First-principles data

## AlAsIn3P3 in Amm2
PET-OMat-S (machine-learned potential) results
heat of formation: -0.05 eV atom⁻¹